Formula	Symmetry	System	Theory	Remark	Result
diamond cubic silicon	-	nitrogen-arsenic pair (N_i–As_Si), charge +1, spin 1/2, about C1 symmetry, nucleus: As with 4 Si at 2.40 to 2.42 Å, part of the defect, 4.57 Å from the atom with the most spin	hybrid DFT (HSE06)	this charge is never the stable one; rough, as it's sensitive to the k-mesh; the isotropic part lacks core polarization; in a test radical the isotropic part was over 25% off the all-electron value	smallest-magnitude principal value of the ⁷⁵As hyperfine tensor 1.45 MHz; intermediate-magnitude principal value of the ⁷⁵As hyperfine tensor 1.54 MHz; largest-magnitude principal value of the ⁷⁵As hyperfine tensor 7.26 MHz
a-InGaO (In:Ga = 3:1)	-	O atom (bonded to 3 In and 1 Ga; 2.92 Å from the defect) at an O vacancy (charge 0; the missing O was bonded to 3 In and 1 Ga; nearest metals Ga at 1.5 Å, In at 1.8 Å, In at 2.4 Å, In at 3.3 Å and Ga at 3.3 Å)	DFT (r2SCAN)	not checked against measurements; a learned potential made the glass; with the core hole its sign may differ	ΔEB(O 1s, initial state) with respect to the pristine-film O average 0.28 eV; initial-state O 1s core-level shift (CLS) from the same atom's binding energy in the pristine structure 0.07 eV
reaction Ir(EtCp)(chd)* + O* → Ir(cyclo[C(CHCH3)CHCHCHCH])(chd)* + OH* on Ir(111)	-	chd: 1,3-cyclohexadiene	optB88-vdW//rev-vdW-DF2	this method puts whole depositions too far uphill	reaction energy with each species adsorbed separately -2.52 eV
scission of chain-like *C6 into *CCCCC and *C on the (211) facet of Rh	-	chain-C6: a chain of bare carbon atoms	optB88-vdW//rev-vdW-DF2	not checked against measurements	reaction energy with each species adsorbed separately -0.27 eV
amorphous As2Se3 network	-	reaction As-Se + H2O → As-OH + H-Se of one molecule with one As-Se bond, at one 2.43 Å bond picked as typical, with the attacked As bonded to 3 Se, and the leaving Se to 2 As at an angle of 98° to the bond	rev-vdW-DF2 on r2SCAN+rVV10 geometries	not checked against measurements; a learned potential made the glass	relative energy ΔE of the reactant complex (free gas + empty glass = 0) -0.29 eV
MnP-type NiSi	Pnma	Au on Ni's site next to a vacancy of Ni, in the lowest form on its migration path	RPBE	a rival form or path lies close; not checked against measurements	lowest eigenvalue of the elastic dipole tensor (positive for lattice expansion) 5.8 eV; intermediate eigenvalue of the elastic dipole tensor (positive for lattice expansion) 6.0 eV; elastic dipole tensor, max. principal value (> 0 for expansion) 6.0 eV
bare Mo(110)	-	C atom (in C6H18N3Ti; bonded to 3 H and N; C-N 1.46 Å; one of 5 alike) of the adsorbed product of the step Ti(NMe2)4 → Ti(NMe2)3* + NMe2*, coverage 0.89 per nm²	r2SCAN ΔSCF on r2SCAN+rVV10 geometries	its lab check passed, but had no case like this; the product may have lower forms	EB(C 1s) (EF = 0, calibrated to one experimental line) 285.68 eV
gas-phase ion-pair formation e⁻ + Co(EtCp)H → CoH⁺ + EtCp⁻ + e⁻	-	-	B2GP-PLYP-D3(BJ)//ωB97X-D3(BJ)	not checked against measurements	0 K thermochemical threshold energy 9.46 eV
otherwise bare Si(001)-(2×1) with one P atom immediately beneath the site	-	reaction SiH2Cl* → SiH2* + Cl* (decomposition of an adsorbed fragment; the group's Cl moves to a surface Si atom that is three or more bonds from its site, and its Si atom bonds to a surface Si atom that is two bonds from its site) at the two atoms of one dimer (Si-SiH2Cl and Si-Cl), 2.36 nm² cell	rev-vdW-DF2//r2SCAN+rVV10	not checked against measurements; its electronic state is in doubt	ΔE to the best-site product found -1.02 eV
reaction Al(Me-amd)(C2H5)* → Al(Me-amd)* + C2H5* on Al-terminated θ-CuAl2(001)	-	Me-amd: N,N'-dimethylacetamidinate	rev-vdW-DF2	-	transition-state Al–C bond length for the bond being broken 2.20 angstrom; absolute value of the transition-state imaginary frequency, frozen slab 72 cm^-1; transition-state net Bader charge of the adsorbate -1.42 e; zero-point energy correction to the forward activation energy -0.04 eV
gaseous Me2S	-	name: dimethyl sulfide	ωB97X-D3(BJ)	-	Hirshfeld charge on each CH3 group 0.02 e; Hirshfeld charge q(S) -0.04 e
2H-tungsten disulfide	No. 194	niobium-for-tungsten substitution (Nb_W), 2H polytype, at the measured lattice, charge -1, atom: S with 2 W at 2.40 Å and 1 Nb at 2.44 Å, 2.4 Å from the defect	r2SCAN ΔSCF	such values missed their lab check, which had only other elements	S 2p core-level shift (CLS) referenced to the ideal bulk crystal -0.77 eV; initial-state S 2p binding-energy shift with respect to the pristine crystal -0.77 eV; final-state contribution to the S 2p core-level shift relative to the perfect crystal 0.00 eV
substitutional N at the O site in a-InGaZnO with In:Ga:Zn = 5:1:6	-	at an O site originally bonded to Zn at 1.94 Å, Zn at 1.97 Å, Zn at 2.03 Å, In at 2.10 Å, Fermi level at the conduction band minimum, against ½N2 and ½O2	HISS	a learned potential made the glass; not checked against measurements, and a related check on crystals missed; one site in one model	energy of formation for charge state +1 6.06 eV; energy of formation for charge state -1 4.32 eV
amorphous InGaZnO4 (cooled at 270 K/ps)	-	In atom (with a share of the trapped electrons; neighbours O at 2.14, 2.20, 2.23 and 2.23 Å; nearest metal Zn at 2.58 Å; 1.97 Å from the defect) at an O vacancy holding one H (charge -1; as H on metal; the missing O was bonded to 1 In, 1 Ga and 1 Zn; nearest metals Zn at 1.6 Å, In at 2.0 Å, Ga at 2.5 Å, Zn at 3.1 Å and Zn at 3.5 Å)	HSE06 ΔSCF on r2SCAN geometries	not checked against measurements; a learned potential made the glass; it may ionize in a larger cell; metals trap two of the electrons, and in HSE06 such forms are almost never as stable as charge +1; includes a lasting rearrangement of the glass; without the cell's charged background, about 0.2 eV higher per unit of positive charge	In 3d core-level binding energy shift relative to the In average in the defect-free film -0.83 eV
O-deficient, Nd-doped monoclinic HfO2 (P21/c), 12.5% of cation sites holding Nd and 3.12% of O sites empty for charge neutrality	-	stress-free, one quasi-random Hf28Nd4O62 cell	r2SCAN+rVV10	not checked against measurements	K_VRH 184 GPa; GH 89 GPa
gas-phase oxidative addition Rh(C2H4)(acac) + CH3CH2I → Rh(C2H4)(C2H5)(acac)I	-	acac: acetylacetonate	ωB97X-D3(BJ)	-	C–I distance in the product (broken bond) 3.27 angstrom; Mayer bond order of the broken C-I bond in the product 0.00; interatomic distance R(Rh-C) of the newly created bond in the product 2.04 angstrom; Mayer bond order of the new Rh-C bond in the product 1.02; interatomic distance R(Rh-I) of the newly created bond in the product 2.58 angstrom; Mayer bond order of the new Rh-I bond in the product 1.00
beta-silicon nitride	No. 176	boron-for-silicon substitution (B_Si), net spin 1 μB at charge 0 and 0 μB at charge -1	DFT (r2SCAN)	from an extrapolated curve; such barriers missed their lab check, and real ones can be far lower	ΔEb for hole capture, q = -1 (classical, from potential energy curves along the configuration coordinate) 0.03 eV; non-radiative hole-capture barrier by Marcus theory, starting from charge state -1 0.04 eV
fragmentation of gaseous InCl(NH2)⁺ to In(NH2)⁺ and a neutral Cl atom	-	-	ωB97M-V//ωB97X-D3(BJ)	not checked against measurements	dissociation energy D_0 2.78 eV
SiO2-capped Si0.75Ge0.25(110) pseudomorphically strained to silicon	-	O atom (bonded to 2 Si at 1.61 to 1.71 Å with an angle of 130°; 2.7 Å from the defect's centre; 1.4 Å into the amorphous SiO2 from the interface) at interstitial H (charge -1; at the interface) in a stack	PBEsol ΔSCF on HSE06 geometries	atoms' shifts narrowly missed their lab check; one small model of the interface	change in the same atom's O 1s binding energy on introducing the defect -0.65 eV; initial-state O 1s binding energy shift relative to the same atom in the defect-free structure -0.76 eV; final-state relaxation contribution to the O 1s BE shift vs. the same atom with no defect 0.11 eV
second transition state in the aqueous cleavage of the In-O bond of In(OH)2(H2O)-OIn(OH)2(H2O) (a cluster model of In2O3) by NH2OH (by its O)	-	3 further explicit waters, etchant at 1 mol/L, a path on which the metal first binds the new group; at this point: H transfer	ωB97M-V/SMD//B3LYP-D4	-	Wiberg bond order (WBO) of the indium–oxygen bond to the leaving group 0.37; central In atomic charge (IAO) 1.56 e; IAO-derived partial atomic charge on the O being displaced -0.91 e
scandium-doped HfO2 in the polar Pca2_1 phase, Sc on 6.25% of cation sites with compensating V_O on 1.56% of O sites	-	(001) film at -2% biaxial strain, one quasi-random Hf30Sc2O63 cell, single domain, axis 1 the long one and 3 along the polarization as counted from fluorite	DFT (r2SCAN)	not checked against measurements	second-order elastic constant C11 451 GPa; second-order elastic constant C22 417 GPa; second-order elastic constant C33 439 GPa; second-order elastic constant C23 153 GPa; second-order elastic constant C13 139 GPa; second-order elastic constant C12 197 GPa
surface decomposition of SiCl3F* to SiCl2F* + Cl* on the Si termination of Mo3Si(110)	-	-	RPBE//rev-vdW-DF2	DFT didn't follow the whole path	ETS − E(gas-phase reactant) 0.84 eV
[FeCl3(H2O)3] in water	-	distorted octahedral, sextet	ωB97M-V/SMD//B3LYP-D4 with no outer waters	-	HOMO energy -10.016 eV; LUMO eigenvalue (state may have diffuse character) -1.433 eV; implicit-solvent free energy of solvation -152.9 kJ/mol; dipole magnitude 15.12 D
monoclinic HfO2	P21/c	Al on Hf's site next to a vacancy of O, charge +2, spin 1/2, on the O site with 3 Hf at a mean 2.08 Å, about C1 symmetry, nucleus: O with 3 Hf at 2.02 to 2.21 Å, 2.56 Å from the atom with the most spin	r2SCAN on HSE06 geometries	in a test radical the isotropic part was over 25% off the all-electron value	¹⁷O isotropic hyperfine coupling constant -17.8 MHz; A_dip(¹⁷O) (A∥ = A_iso + 2A_dip) -11.2 MHz